Simulation summary

bixbyite In2O3 (Ia-3), Ga on In's site, S6-symmetric In site, charge +2, no free-carrier scattering; HSE06 (partly with r²SCAN force constants) + T-matrix and Boltzmann transport (remark: the same calculation in r2SCAN missed its lab check on dopants that give free carriers; the defect's scattering is probably a little low; rough, as an atom is too loosely held to be harmonic); lattice contribution to the thermal conductivity at 300 K with 1 × 10¹⁷ defects per cm³: 12.7 W/mK; lattice thermal conductivity (LTC) with 1 × 10^18 defects/cm^3 at T = 300 K: 12.7 W/mK; lattice thermal conductivity κ_l (300 K, 1e19 defects/cm³): 12.1 W/mK; lattice contribution to the thermal conductivity at 300 K with 1 × 10²⁰ defects per cm³: 9.14 W/mK
alpha-Ga₂O₃, Sb_Ga, direction-averaged, defect charge +2, carrier-phonon scattering not included; PBEsol (partly with r²SCAN force constants) + T-matrix and Boltzmann transport (remark: the same calculation in r2SCAN missed its lab check on dopants that give free carriers; the defect's scattering is probably a little low); lattice contribution to the thermal conductivity at 300 K with 1 × 10¹⁷ defects per cm³: 15.3 W/mK; lattice thermal conductivity (LTC) with 1 × 10^18 defects/cm^3 at T = 300 K: 15.2 W/mK; lattice thermal conductivity κ_l (300 K, 1e19 defects/cm³): 15.1 W/mK; lattice contribution to the thermal conductivity at 300 K with 1 × 10²⁰ defects per cm³: 14.3 W/mK; phononic thermal conductivity at 300 K with 1 × 10²¹ defects per cubic centimetre: 10.4 W/mK
3C-SiC, Sc_Si, defect charge -1, concentration 1e20 cm⁻³, carrier-phonon scattering not included; PBEsol (partly with r²SCAN force constants) + T-matrix and Boltzmann transport (remark: the same calculation in r2SCAN missed its lab check on dopants that give free carriers; may not be converged in the phonon mesh; from a small supercell, whose images affect the defect strongly); LTC at 300 K with the defect modelled solely by its mass difference ΔM: 369 W/mK
BN (F-43m), interstitial O, charge +1, 1 unpaired electron, no free-carrier scattering, 1e20 defects/cm³; r²SCAN + T-matrix and Boltzmann transport (remark: this method missed its lab check on dopants that give free carriers; the defect's scattering is probably a little low; leaves out scattering by the defect's spin or reorientation); lattice thermal conductivity at 300 K with defect scattering from force-constant changes only (defect mass neglected): 505 W/mK
α-Al₂O₃ (R3̄c), Au_Al, orientationally averaged, 1×10²⁰ cm⁻³ defects in the -2 charge state, Au displaced from the lattice site on relaxation, without phonon–carrier scattering; HSE06 (partly with r²SCAN force constants) + T-matrix and Boltzmann transport (remark: the same calculation in r2SCAN missed its lab check on dopants that give free carriers); LTC at 300 K with the defect modelled solely by its mass difference ΔM: 26.4 W/mK
GaInZnO₄ (R3m), Hf_Ga, ordered approximant, 1e20 defects/cc, each with charge +1, excl. free-carrier scattering, directional avg.; PBEsol (partly with r²SCAN force constants) + T-matrix and Boltzmann transport (remark: the same calculation in r2SCAN missed its lab check on dopants that give free carriers; the defect's scattering is probably a little low; the real, disordered material conducts heat much less well); κ_ph at 300 K for a 20 nm phonon-boundary scattering length: 4.89 W/mK; κ_ph at 300 K for a 100 nm phonon-boundary scattering length: 8.31 W/mK; κ_ph at 300 K for a 1000 nm phonon-boundary scattering length: 13.8 W/mK
zinc-blende BP (F-43m), Cr on B's site, charge +1, 2 unpaired electrons, no free-carrier scattering, 1e20 defects/cm³; HSE06 (partly with r²SCAN force constants) + T-matrix and Boltzmann transport (remark: the same calculation in r2SCAN missed its lab check on dopants that give free carriers; leaves out scattering by the defect's spin or reorientation; from a small supercell, whose images affect the defect strongly); κ_ph at 300 K for a 20 nm phonon-boundary scattering length: 26.1 W/mK; κ_ph at 300 K for a 100 nm phonon-boundary scattering length: 54.9 W/mK; κ_ph at 300 K for a 1000 nm phonon-boundary scattering length: 87.7 W/mK
diamond-cubic Ge (Fd3̄m), Mgᵢ, defect charge +2, concentration 1e20 cm⁻³, carrier-phonon scattering not included; PBEsol (partly with r²SCAN force constants) + T-matrix and Boltzmann transport (remark: the same calculation in r2SCAN missed its lab check on dopants that give free carriers; the host's gap nearly or wholly closes in this functional); κ_ph at 300 K for a 20 nm phonon-boundary scattering length: 5.85 W/mK; κ_ph at 300 K for a 100 nm phonon-boundary scattering length: 11.9 W/mK; κ_ph at 300 K for a 1000 nm phonon-boundary scattering length: 22.8 W/mK
zinc-blende InP (F4̄3m), Au_In, neutral charge state, spin moment 2 μ_B, defect density 1×10²⁰ cm⁻³; HSE06 (partly with r²SCAN force constants) + T-matrix and Boltzmann transport (remark: the same calculation in r2SCAN missed its lab check; leaves out scattering by the defect's spin or reorientation; from a small supercell, whose images affect the defect strongly); LTC at 300 K with the defect modelled solely by its mass difference ΔM: 34.0 W/mK; κ_L (300 K, defect IFC perturbation only): 14.3 W/mK
C (Fd3̄m), Siᵢ, charge state -1, 1 unpaired electron, free-carrier scattering neglected, defect concentration 1 × 10²⁰ cm⁻³; PBEsol (partly with r²SCAN force constants) + T-matrix and Boltzmann transport (remark: the same calculation in r2SCAN missed its lab check on dopants that give free carriers; leaves out scattering by the defect's spin or reorientation; from a small supercell, whose images affect the defect strongly); κ_ph at 300 K for a 20 nm phonon-boundary scattering length: 58.4 W/mK; κ_ph at 300 K for a 100 nm phonon-boundary scattering length: 143 W/mK; κ_ph at 300 K for a 1000 nm phonon-boundary scattering length: 263 W/mK
w-AlN, Siᵢ, charge state +4, free-carrier scattering neglected, defect concentration 1 × 10²⁰ cm⁻³, directionally averaged; r²SCAN + T-matrix and Boltzmann transport (remark: this method missed its lab check on dopants that give free carriers; the defect's scattering is probably a little low; rough, as an atom is too loosely held to be harmonic); κ_ph at 300 K for a 20 nm phonon-boundary scattering length: 22.9 W/mK; κ_ph at 300 K for a 100 nm phonon-boundary scattering length: 41.8 W/mK; κ_ph at 300 K for a 1000 nm phonon-boundary scattering length: 67.3 W/mK
cubic BAs (F-43m), interstitial Na, charge +1, no free-carrier scattering, 1e20 defects/cm³; HSE06 (partly with r²SCAN force constants) + T-matrix and Boltzmann transport (remark: the same calculation in r2SCAN missed its lab check on dopants that give free carriers); lattice thermal conductivity at 300 K with defect scattering from force-constant changes only (defect mass neglected): 200 W/mK